* GaAlSb2 (space group P-4m2), Sn on Al's site, an ordered alloy: r2SCAN+rVV10 Bader charge on Sn for defect charge state q = +1 0.39 e